DFT results

The reaction O-Hf(C5H5)(NMe2)2* + H → O-Hf(C5H5)(NMe2)* + HNMe2 (ligand's removal by a hydrogen atom; following O-H* + HfCp(NMe2)3 → O-Hf(C5H5)(NMe2)2* + HNMe2; the grafted Hf is bonded to one O of the surface) on α-cristobalite SiO2(101) with 4.9 single silanols per nm² (1.63 nm² cell) was studied in rev-vdW-DF2//r2SCAN+rVV10 (remark: not checked against measurements; the surface has already gained unpaired spins), where its Ea (relative to the adsorbed state) equals 0.22 eV. The etch step (*Si)(*SiH)2SiF + HF(g) + NH3(g) → (*Si)(*SiH)SiF2 + *SiH2 + NH3(g) (HF breaking the Si-Si chain bond, with NH3 as the proton's relay) on Si(110), with one H on each top Si atom (1.25 nm² cell) was studied in RPBE//r2SCAN+rVV10 (remark: r2SCAN+rVV10 missed its lab check on barriers), where its forward barrier from the adsorbed state equals 1.81 eV, its relative TS energy (separated reactants = 0) equals 1.29 eV and its activation energy of the reverse reaction starting from the adsorbed products equals 0.90 eV.